Simulation summary

Compound & Space group & Theory & Remark & Total magnetic moment per atom [μ_B/atom] \\
\hline
Hf3 O20 Th7 & P1 & r2SCAN meta-GGA & - & 0.0 \\
Ga2 Ge1 Ni3 & Immm & r2SCAN meta-GGA & - & 0.0 \\
Sc2GaO4 & P-3 & r2SCAN meta-GGA & - & 0.0 \\
F1 Mn1 O1 & Pmmn & r²SCAN+rVV10 & the magnetic order is undecided & 0.0 \\
Bi2 Pd2 Sn1 & P-3m1 & r²SCAN+rVV10 & - & 0.0 \\
Nd2 Pd3 Sb4 & Pmma & r²SCAN+rVV10 & 4f moments left out & 0.0 \\
Co1 Ge1 Pd1 & Pnma & r2SCAN meta-GGA & - & 0.3 \\
Mg1 Se1 & P4222 & r2SCAN meta-GGA & - & 0.0 \\
As4 Hf3 La1 & P63/mmc & r²SCAN+rVV10 & - & 0.0 \\
Al3Si4Sb3 & Pca21 & r²SCAN+rVV10 & - & 0.0 \\
Al3 Mg1 O1 & P3m1 & r2SCAN meta-GGA & - & 0.0 \\
ordered Sn0.5Ge0.25Si0.25 & P2/m & r2SCAN meta-GGA & - & 0.0 \\
MnPtO4 & I41md & BEEF-vdW & - & 0.0 \\
Ir1 O4 Os1 & I41md & r2SCAN meta-GGA & - & 0.0 \\
ZrO(C2O4) & P4/nmm & r²SCAN+rVV10 & - & 0.0 \\
ordered Na0.5Li1.5S & P-3m1 & r2SCAN meta-GGA & - & 0.0 \\
Ag4 Ba2 O3 & C2/m & r2SCAN meta-GGA & - & 0.0 \\
Cl6 Hg1 Re1 & R-3 & r²SCAN+rVV10 & - & 0.0 \\
I1 S1 V1 & Pnma & r²SCAN+rVV10 & - & 0.7 \\
B3 H12 Lu1 & Fm-3c & r2SCAN meta-GGA & - & 0.0 \\
Cu1 Ni1 O6 Ru2 & C2/m & r²SCAN+U & - & 0.3 \\
Cu2 Na1 O2 & Pnma & r2SCAN meta-GGA & - & 0.0 \\
I1 O1 Rb3 & Pm-3m & r2SCAN meta-GGA & - & 0.0 \\
Hf1 S5 Zn3 & Pnma & r²SCAN+rVV10 & - & 0.0 \\
Ge1 O2 Zn1 & R3m & r2SCAN meta-GGA & - & 0.0 \\
La1 Rh1 Se1 & P213 & r²SCAN+rVV10 & - & 0.0 \\
TiNi6Ge & P4/mmm & r2SCAN meta-GGA & - & 0.0 \\
Al2WO6 & P321 & r2SCAN meta-GGA & - & 0.0 \\
O5 Sn1 W1 & P21 & r²SCAN+rVV10 & - & 0.0 \\
Bi1 Ge1 Ta6 & F4132 & r2SCAN meta-GGA & - & 0.0 \\
O6 Sc3 Tm1 & R3 & r2SCAN meta-GGA & 4f moments left out & 0.0 \\
La3 Nb1 S5 & R-3 & r²SCAN+rVV10 & - & 0.0 \\